First-principles data

DFT-HSE06 gives the zirconium-silicon pair (Zr_Hf–Si_Hf) in monoclinic HfO2 (#14) (charge +1, spin 1/2, about C1 symmetry, nucleus: Hf with 7 O at 2.02 to 2.39 Å, 2.07 Å from the atom with the most spin) a net spin on the atom (in its Voronoi cell) of -0.015 electrons, a net s spin on the atom (in its PAW sphere) of -0.001 electrons, a net p spin on the atom (in its PAW sphere) of -0.001 electrons and a net d spin on the atom (in its PAW sphere) of -0.014 electrons.
r2SCAN on HSE06 geometries gives Cl on C's site next to Mg on Si's site in 4H-SiC (P63mc) (4H polytype, charge 0, spin 1/2, on the hexagonal site of C and the quasi-cubic site of Si, about C1 symmetry, nucleus: Si with 4 C at 1.88 to 1.89 Å and 1 Si at 2.61 Å, 2.61 Å from the atom with the most spin) a net spin on the atom (in its Voronoi cell) of 0.054 electrons.
r2SCAN on HSE06 geometries gives N on O's site next to Sb on Sn's site in rutile SnO2 (P42/mnm) (charge +1, spin 1/2, about Cs symmetry, nucleus: Sn with 5 O at 2.04 to 2.13 Å and 1 N at 2.14 Å, 2.14 Å from the atom with the most spin) a net spin on the atom (in its Voronoi cell) of -0.007 electrons.
DD-PBE0 on HSE06 geometries predicts that chromium replacing silicon (Cr_Si) in zinc-blende Si0.5Ge0.5 (#216) (an ordered alloy, charge 0, spin 1, about Td symmetry, nucleus: Si with 4 Ge at 2.40 Å, 6.79 Å from the atom with the most spin, mean of 12 alike) (remark: may be spin-contaminated) has a net spin on the atom (in its Voronoi cell) of 0.000 electrons.
DD-PBE0 on HSE06 geometries predicts that platinum replacing gallium (Pt_Ga) in zinc-blende GaP (charge -2, spin 1/2, about Cs symmetry, nucleus: P with 4 Ga at 2.35 to 2.38 Å, 5.87 Å from the atom with the most spin, mean of 4 alike) has a net spin on the atom (in its Voronoi cell) of 0.023 electrons.
r2SCAN on HSE06 geometries predicts that chromium replacing silicon (Cr_Si) in orthorhombic Si2N2O (#36) (charge +1, spin 1/2, about C1 symmetry, nucleus: Si with 1 O at 1.61 Å and 3 N at 1.71 to 1.75 Å, 3.12 Å from the atom with the most spin) has a net spin on the atom (in its Voronoi cell) of 0.008 electrons.
r2SCAN on HSE06 geometries predicts that Sb on Y's site in cubic Y2O3 (Ia-3) (charge -3, spin 1/2, on the Y site with 6 O at a mean 2.28 Å, about C2 symmetry, nucleus: Y with 6 O at 2.18 to 2.37 Å, 3.29 Å from the atom with the most spin, mean of 2 alike) (remark: this charge is never the stable one) has a net spin on the atom (in its Voronoi cell) of 0.031 electrons.
DD-PBE0 on HSE06 geometries gives Ag on Si's site in diamond cubic Si (Fd-3m) (charge +1, spin 1, about Cs symmetry, nucleus: Si with 3 Si at 2.33 to 2.36 Å and 1 Ag at 2.47 Å, 4.12 Å from the atom with the most spin, mean of 2 alike) (remark: the ground state is unsure) a net spin on the atom (in its Voronoi cell) of 0.247 electrons.
r2SCAN on HSE06 geometries gives tantalum replacing hafnium (Ta_Hf) in ordered Hf0.5Zr0.5O2 (#7) (polar orthorhombic phase, Hf and Zr in alternate (001) planes, charge -2, spin 1/2, about C1 symmetry, nucleus: Zr with 7 O at 2.04 to 2.25 Å, 3.4 Å from the atom with the most spin) (remark: this charge is never the stable one) a net spin on the atom (in its Voronoi cell) of 0.017 electrons.
DD-PBE0 on HSE06 geometries gives the yttrium-lanthanum pair (Y_Al–La_Al) in α-Al2O3 (charge +2, spin 1, about C1 symmetry, nucleus: Y with 9 O at 2.03 to 2.83 Å, part of the defect, 6.12 Å from the atom with the most spin) a net spin on the atom (in its Voronoi cell) of -0.007 electrons.
DD-PBE0 on HSE06 geometries gives manganese in an interstitial position (Mn_i) in diamond-cubic Ge (at the measured lattice, charge +1, spin 2, about C3v symmetry, nucleus: Ge with 4 Ge at 2.45 to 2.53 Å and 1 Mn at 2.46 Å, 2.46 Å from the atom with the most spin) a net spin on the atom (in its Voronoi cell) of 0.020 electrons.
DD-PBE0 on HSE06 geometries gives the vacancy-silicon pair (Va_As–Si_As) in zinc-blende GaAs (charge +1, spin 1/2, about Cs symmetry, nucleus: Ga with 1 Si at 2.35 Å and 2 As at 2.42 Å, 4.32 Å from the atom with the most spin) (remark: this charge is never the stable one) a net spin on the atom (in its Voronoi cell) of 0.081 electrons.